LAK on r²SCAN geometries gives a Ga atom (bonded to 4 O at 1.81 to 1.95 Å) (the higher in coupling of 2 such) in amorphous 2:1:1 indium-gallium-zinc oxide (defect-free, quenched sample 8) (remark: such values missed their lab check; a learned potential made the glass) a quadrupole coupling C_Q of ⁷¹Ga of 23.1 MHz.
harmonic transition-state theory on RPBE//rev-vdW-DF2 predicts that SiHCl₃* → SiCl₃* + H* on the Ni-terminated (100) surface of δ-Ni₂Si (b < a < c setting) with 5.7 CO/nm² preadsorbed (1.05 nm² cell) (remark: the layer rearranges into a higher form than its reference, and a lower one may exist; may be too fast, as any rise to the separated fragments isn't counted) has a log10 of the reaction probability per collision from the gas (300 °C, if the layer doesn't block it) of -11.4.
HSE06 hybrid DFT gives a Ge dopant on an Al site in α-Al₂O₃ [R3̄c, #167] (net spin 0 μB at charge -1 and 1 μB at charge -2) (remark: one charge is never the lowest (negative U)) a transition level above valence band (-1/-2) of 7.78 eV and a transition level below conduction band (-1/-2) of 0.33 eV.
r²SCAN molecular dynamics predicts that the recoil ejection of Hf(NH2) from the surface of aminated m-HfO₂(001) bearing 3.8 μ-NH₂ and 3.8 μ-OH per nm² (kick along the outward normal to the group Hf(NH2) as a whole with ligands that it shared with its neighbours, which has 5 Hf-O and 1 N-Hf bonds to the surface and whose Hf lies 2.15 Å below the highest atom, 1.06 nm² cell at 0 K, one trajectory after a recoil of 14.65 eV, the departing fragment being the kicked atoms with any ligands that hung on them, less any that have broken away) (remark: may be off, as the trajectory didn't conserve energy well) has a magnetic moment within the departing fragment's atomic spheres (at 176.8 fs) of 0.00 μB, a magnetic moment within the departing fragment's atomic spheres (at 222.08 fs) of 0.00 μB, a magnetic moment within the departing fragment's atomic spheres (at 273.07 fs) of 0.00 μB, a magnetic moment within the departing fragment's atomic spheres (at 337.57 fs) of 0.00 μB and a magnetic moment within the departing fragment's atomic spheres (at 406.41 fs) of 0.00 μB.
r²SCAN molecular dynamics gives the recoil ejection of GeCl from the surface of Cl-terminated Si₀.₅Ge₀.₅(100)-(2×1) (one Cl per dimer atom) (kick 50° from the outward normal at a random open azimuth to the group GeCl as a whole, which has 2 Ge-Ge and 1 Ge-Si bonds to the surface and whose Ge lies 2.05 Å below the highest atom, 1.22 nm² cell at 0 K, one trajectory after a recoil of 8.153 eV) a gain in potential energy (at 216.6 fs) of 5.00 eV, a gain in potential energy (at 254.24 fs) of 5.18 eV, a gain in potential energy (at 293.99 fs) of 5.27 eV, a gain in potential energy (at 345.49 fs) of 5.48 eV and a gain in potential energy (at 405.11 fs) of 5.37 eV.
DD-PBE0 on HSE06 geometries gives an O dopant on a N site complexed with a Ti dopant on an Al site in wurtzite AlN (charge 0, spin 1, about Cs symmetry, nucleus: Al with 4 N at 1.85 to 1.90 Å, 3.19 Å from the atom with the most spin) a quadrupole coupling eQVzz/h of ²⁷Al of -4.03 MHz and a net spin on the atom (in its Voronoi cell) of 0.013 electrons.
HSE06 hybrid DFT gives a Rh dopant on a Cd site in zinc-blende CdTe [F4̄3m, #216] (with the pure elements as reservoirs) (remark: a hybrid suits this metal reservoir poorly; not checked against measurements) a formation energy with Fermi level in mid gap of 1.56 eV, a most stable charge with Fermi level in mid gap of 0.00 e, a formation energy with Fermi level at valence band top (charge +1) of 1.53 eV, a formation energy with Fermi level at valence band top (charge 0) of 1.56 eV and a formation energy with Fermi level at valence band top (charge -1) of 2.78 eV.
r2SCAN meta-GGA predicts that a Zn atom (bonded to 4 O; 2.69 Å from the defect) at interstitial H (charge -1; as a hydroxyl; nearest metals Zn at 2.4 Å, In at 2.5 Å, Zn at 2.7 Å, In at 2.9 Å and In at 3.0 Å) in amorphous 2:1:2 indium-gallium-zinc oxide (remark: such values missed their lab check; a learned potential made the glass; it may ionize in a larger cell; metals trap two of the electrons, and in HSE06 such forms are almost never as stable as charge +1) has a quadrupole coupling C_Q of ⁶⁷Zn of -19.9 MHz and a field-gradient asymmetry η of 0.34.